Calculated properties

Br₃CsCuFr₃ (space group Amm2) by HSE06 -> computed band gap 2.58 eV
chalcopyrite zinc tin antimonide, Nb on the Sn site, 1-in-8 replacement by MACE-MPA-0 (machine-learned potential) -> energy of substitution 1.51 eV